Task: estimate the r2SCAN+SOC result for the (010) surface of Y6GeTe3Se2 (C2/m) (film thickness 18.6 Å).
Answer: density of states within about 0.2 eV of the Fermi level 0.494 states/eV per atom

Task: estimate the r2SCAN+D3(BJ)-ATM result for the (110) surface of Sc5Cu4Al (P4/mmm) (film thickness 9.1 Å).
Answer: density of states within about 0.2 eV of the Fermi level 0.841 states/eV per atom